Simulation summary

Pt2Si (I4/mmm), dilute Rh dopant by r2SCAN meta-GGA → heat of solution of Rh on Pt's site -1.27 eV, heat of solution of Rh on Pt's site at saturation -0.06 eV, change of volume by one atom of Rh on Pt's site -1.9 Å³, binding energy of Rh on Pt's site with a vacancy -0.14 eV